With r2SCAN+rVV10, we obtain for a surface Cu atom (bonded to 9 Cu, and to N of the adsorbate; level with the adsorbate-free surface's top heavy atom; one of 3 alike) beside reacted NF3 (split into FN (on Cu) and 2 × F (on Cu)) on bare Cu(111) (coverage 1.14 per nm²) (remark: other products may be lower) a shortest bond length Cu-Cu of 2.47 Å, a longest bond length Cu-Cu of 2.66 Å and a bond length Cu-N (to the adsorbate) of 1.89 Å.